1. K4In4AsP3 [P1, no. 1]: r2SCAN+D3(BJ) (remark: doubtful) electron effective mass 0.39 mₑ
2. BaTeI [Immm, no. 71]: DFT-PBEsol (remark: doubtful) electron effective mass 0.31 mₑ
3. Cs2SiH6 [P-3m1, no. 164]: PBEsol+D3 electron effective mass 0.40 mₑ
4. RbCrVCl6 [P312, no. 149]: HSE12s (remark: doubtful) electron effective mass 6.32 mₑ
5. Li6VSbO8 [P2, no. 3]: DFT-PBEsol (remark: doubtful) electron effective mass 2.58 mₑ
6. Sn2InSbSe5 [Cmc21, no. 36]: r2SCAN+rVV10 electron effective mass 0.27 mₑ
7. Ga6N5P [R3, no. 146]: DFT-r2SCAN electron effective mass 0.16 mₑ
8. AlIn2Si3C3N3 [P31m, no. 157]: DFT-r2SCAN electron effective mass 0.29 mₑ
9. CsLiSeO4 [F-43m, no. 216]: r2SCAN+rVV10 electron effective mass 0.61 mₑ
10. HgPF6Br [P1], sheet, 1 layer: PBEsol+D3 electron effective mass 0.54 mₑ
11. GaAl3As2Sb2 [Cm, no. 8]: DFT-PBEsol electron effective mass 0.09 mₑ
12. NaLi2Nb3Rh3In3 [Imm2, no. 44]: DFT-PBEsol (remark: doubtful) electron effective mass 0.25 mₑ
13. Cs2SnHgBr6 [R-3, no. 148]: r2SCAN+rVV10 (remark: doubtful) electron effective mass 0.20 mₑ
14. Cs2ZnSnSe4 [I-42m, no. 121]: GAM electron effective mass 0.29 mₑ
15. CrPS3Te [C2/m, no. 12]: DFT-r2SCAN electron effective mass 0.61 mₑ
16. AlGa3PAs2Sb [P1, no. 1]: SCAN (remark: doubtful) electron effective mass 0.15 mₑ
17. Cd4As3P5 [P1]: DFT-PBEsol electron effective mass 0.53 mₑ
18. KTlCdSnTe4 [I222]: HISS electron effective mass 0.32 mₑ
19. Li2RaGeTe4 [I-42m, no. 121]: MS0 electron effective mass 0.35 mₑ
20. LiCrBr4 [P2/m, no. 10]: LDA+U electron effective mass 0.96 mₑ
21. Cs3RbPd2Se4 [Cm, no. 8]: DFT-r2SCAN electron effective mass 0.99 mₑ
22. Cs3KV4N8 [P-4m2, no. 115]: WC electron effective mass 0.20 mₑ
23. rhombohedral Bi2Te3, ultrathin sheet, 3 ML: r2SCAN+D3(BJ) electron effective mass 0.10 mₑ
24. Na2SeS [P63mc, no. 186]: mTASK electron effective mass 0.62 mₑ